{"formula": "monoclinic Mg2PbGe3Sn2Se8", "sg": "#12", "xc": "PET-OMat-S (machine-learned potential)", "bulk modulus B_0 [GPa]": 53}
{"formula": "half-Heusler SnPtMg", "xc": "r2SCAN", "a-axis lattice constant [Å]": 6.297}
{"formula": "PbS", "sg": "P63/mmc", "case": "(11-20) surface, 12.2 Å film", "xc": "HSE06", "calculated band gap [eV]": 1.2, "experimental value": "bulk PbS (Fm-3m): band gap 0.4 eV (bulk)"}
{"formula": "NpSeO5", "case": "two-dimensional crystal", "xc": "HSEsol", "remark": "doubtful", "calculated width of the largest electronic gap close to E_F [eV]": 3.345}
{"formula": "hexagonal Ni2AsSe2", "sg": "#194", "case": "two-dimensional crystal, number of layers: 2", "xc": "LDA", "work function φ [eV]": 5.3}
{"formula": "Ta5Mo2", "sg": "R-3m", "xc": "r2SCAN", "formation enthalpy [eV atom⁻¹]": -0.1}
{"formula": "monoclinic Nb2Ta2Ti3N7", "sg": "#8", "case": "neutral Vac(N) defect (next to 3 Nb, 2 Ta and 1 Ti), 42-atom host supercell, chemical potentials taken from the elemental phases", "xc": "PET-OMAD-S (machine-learned potential)", "E_f [eV]": 4.0}
{"formula": "W2Al", "case": "(11-20) film, about 13 Å thick ({110} on the underlying cubic axes)", "xc": "r2SCAN", "calculated band gap [eV]": 0.0}
{"formula": "tetragonal CaSrSb", "sg": "#139", "case": "(100) facet, 9.7-Å-thick slab", "xc": "PBEsol", "remark": "doubtful: the gap is so narrow that the bands may be crossed or inverted", "calculated band gap [eV]": 0.0}
{"formula": "orthorhombic Zn3CuAg2", "sg": "#65", "case": "(010) facet, 12.6-Å-thick slab", "xc": "WC", "remark": "doubtful: it includes the strain energy of another functional's geometry", "surface energy σ [J/m²]": 1.6}
{"formula": "hexagonal Sn3In7", "sg": "#186", "case": "Mg(In) defect (6-fold site), on 1 of 28 sublattice sites", "xc": "LDA", "remark": "doubtful: it includes the strain energy of another functional's geometry", "energy of substitution [eV]": -0.2}
{"formula": "monoclinic Pt4SrSb4P2", "sg": "#9", "xc": "r2SCAN", "remark": "doubtful: the gap is so narrow that the bands may be inverted", "average electron effective mass [m0]": 0.26}
{"formula": "L12 Pt3Cr", "sg": "#221", "xc": "r2SCAN", "formation enthalpy [eV atom⁻¹]": -0.3}
{"formula": "cubic MnN", "sg": "#225", "case": "Se(N) defect, on 1 of 16 sublattice sites", "xc": "MACE-MPA-0 (machine-learned potential)", "remark": "not the ground state", "energy of substitution [eV]": 2.9}
{"formula": "trigonal GaBAs2", "sg": "#156", "case": "neutral Vac(As) defect (next to 1 B and 3 Ga), 36-atom host supercell", "xc": "HSE06", "remark": "doubtful: the moment doesn't fit the electron count, so bands are partly filled on this k-mesh", "calculated HOMO-LUMO energy gap ΔE_HL [eV]": 0.000, "net magnetic moment of the simulation cell (spin only) [μ_B]": 0.749, "maximum local spin moment [μ_B]": 0.246}
{"formula": "MgBeSi2As4", "sg": "I-4", "case": "Ga substituting for Si (site 2 of 2), 1 in 10", "xc": "MACE-MPA-0 (machine-learned potential)", "energy of substitution [eV]": -0.4}
{"formula": "cubic Cu4AgCa", "sg": "#216", "xc": "HSE03", "density of states N(E) averaged over approximately E_F ± 0.4 eV [states/eV per atom]": 0.338}
{"formula": "cubic AlSc3O", "sg": "#221", "case": "Ga(Al) defect, on 1 of 8 sublattice sites", "xc": "optB88-vdW", "remark": "doubtful: it includes the strain energy of another functional's geometry", "energy of substitution [eV]": -0.2}
{"formula": "tetragonal InZn2AgS4", "sg": "#121", "case": "Cu(Zn) defect, on 1 of 10 sublattice sites", "xc": "r2SCAN", "net magnetic moment of the simulation cell (spin only) [μ_B]": 1, "maximum local spin moment [μ_B]": 0.336}
{"formula": "wolframite-type TaScO4", "xc": "HSE06", "a-axis lattice constant [Å]": 4.801, "length of lattice vector b [Å]": 5.686, "cell length c [Å]": 5.109}
{"formula": "Zr3Ti2Ag", "sg": "P4/mmm", "case": "(101) surface, 11.9 Å film", "xc": "r2SCAN", "work function φ [eV]": 3.5}
{"formula": "hexagonal AlHf2B6", "sg": "#191", "case": "(10-10) facet, 4.6-Å-thick slab", "xc": "r²SCAN+SOC", "work function φ [eV]": 4.3}
{"formula": "rhombohedral Zr3Y2La2O12", "sg": "#148", "case": "Sc(La) defect, on 1 of 4 sublattice sites", "xc": "r2SCAN", "energy of substitution [eV]": 0.4}
{"formula": "rhombohedral InCd3ScO6", "sg": "#160", "case": "Au(Cd) defect (site 2 of 3), on 1 of 12 sublattice sites", "xc": "SCAN+rVV10", "remark": "doubtful: it includes the strain energy of another functional's geometry", "energy of substitution [eV]": 3.5}